First-principles data

We ran HISS on a Hg₃Zn₂Te₅(100) slab (C2) (film 10.0 angstroms in thickness) and found that its valence band maximum below the vacuum level is 6.03 eV. We ran PBEsol on S_N in Ba₃FeN₃ (P6₃/m) (substituted fraction x = 1/12) and found that its substitution energy is -0.94 eV. We ran HSE06 on Ca₈Al₁₁NiO₂₆ (P-4) and found that its a-axis length is 8.816 Å and its lattice parameter c is 8.806 Å. When neutral V_La in LaRhGa (P6₃/mmc) (supercell size: 24 atoms, reference: pure elements) is calculated with HSE06 (remark: doubtful: it includes the strain energy of another functional's geometry), the E_f is 3.84 eV. We ran HSE06 on In substituting for Li in ferroelectric LiNbO3 (R3c) (1 in 8) (remark: doubtful: the moment doesn't fit the electron count, so bands are partly filled on this k-mesh) and found that its calculated maximum bandgap in the neighbourhood of the Fermi energy is 4.289 eV, its calculated E_gap (HOMO-LUMO) is 0.000 eV, its net spin magnetisation per cell is 0.750 μ_B and its largest local magnetic moment (spin contribution) is 0.191 μ_B. Experiment gives undoped LiNbO3 (R3c) an optical gap of 3.8 eV (single crystal, onset of fundamental absorption, approximate). We ran LDA on HfTi2S6 (C2/m) and found that its calculated band gap is 0.00 eV. When neutral Al_Rh in W₂RhAl₅ (P4/mmm) (supercell size: 32 atoms, reference: pure elements) is calculated with PET-OMAD-S (machine-learned potential), the E_f is -0.54 eV. When a neutral Bi vacancy in Y6PdBi2 (P31m) (27-atom cell, from the pure elements) is calculated with PET-OMat-S (machine-learned potential), the E_f is 2.99 eV.